DSH run on thortveitite-type Y₂Si₂O₇ finished: theoretical minimum direct band gap = 8.550 eV
DFT (LDA) run on orthorhombic TiSi₃O₈ (#47) finished: theoretical minimum direct band gap = 1.078 eV
SCAN0 run on ZrSnO4 (I-4m2) finished: theoretical minimum direct band gap = 6.327 eV
BLYP run on orthorhombic YGaAl₂N₄ (#25), +3.6% uniaxial strain parallel to [010] finished: theoretical minimum direct band gap = 2.505 eV
HSE06+D3 run on SeOF2 (P21/m), at 3 GPa finished: theoretical minimum direct band gap = 5.589 eV
DFT-PBEsol run on rhombohedral Zn₃S₂Se (#160), +1.5% biaxial strain parallel to (0001) finished: theoretical minimum direct band gap = 1.548 eV
hybrid DFT (HSE06) run on tetragonal Ag₂CuTaTe₄ (#111), 1.5 GPa finished: theoretical minimum direct band gap = 2.258 eV
rev-vdW-DF2 run on 1T-SnSe₂ (#164), +1.5% biaxial strain parallel to (0001) finished: theoretical minimum direct band gap = 0.316 eV [experimental value: unstrained SnSe2 (CdI2 type, P-3m1): smallest direct gap 1.97 eV (single crystal, 77 K, allowed direct transitions, optical absorption edge)]
DD-RSH-CAM run on ScSeF (C2/m) finished: theoretical minimum direct band gap = 3.114 eV
DFT (LDA) run on triclinic Ba₃As₂P₄N₈O₆ (#2), +2.4% uniaxial strain parallel to [001] finished: theoretical minimum direct band gap = 3.581 eV
DFT (LDA) run on monoclinic ordered In₀.₂₅Ga₀.₂₅Al₀.₅P (#8), -4.5% biaxial strain parallel to (001) finished: theoretical minimum direct band gap = 1.192 eV
HSE06@PBE run on tetragonal B₂NP (#115), +2.4% biaxial strain in (001), no Poisson relaxation finished: theoretical minimum direct band gap = 1.352 eV
GLLB-SC run on monoclinic Mg₃Zn₃S₂Te₃Se (#8) finished: theoretical minimum direct band gap = 2.718 eV
ωB97X run on tetragonal Cu₂CdGeTe₄ (#121) finished: theoretical minimum direct band gap = 4.695 eV
hybrid DFT (HSE06) run on rhombohedral ordered Zn₀.₅Mg₀.₅Se₀.₂₅Te₀.₇₅ (#160), same cell size and shape as Cd₂Mg₂SeTe₃ finished: theoretical minimum direct band gap = 1.970 eV
hybrid DFT (HSE06) run on rhombohedral HgMg₂S₂Se (#160) finished: theoretical minimum direct band gap = 1.597 eV